{"compound": "fluorite-type Al2Pt", "system": "arsenic-on-platinum substitution, 1 in 16", "method": "r2SCAN+SOC", "remark": "doubtful", "substitution energy [eV]": 1.39}
{"compound": "O6Ta3W", "space_group": "R3", "system": "vanadium-on-tantalum substitution (site 3 of 3), 1 in 12", "method": "r2SCAN+D3(BJ)", "substitution energy [eV]": -1.93}